substitutional Ag on Ni sites at the (110) twin boundary of MnP-type NiSi, Ni-site substitution, d = 2.9 Å from the GB plane, GB area per solute 0.68 nm²; r2SCAN (remark: not checked against measurements); energy of the segregated solute minus that of the solute on a substitutional site in bulk NiSi: -0.02 eV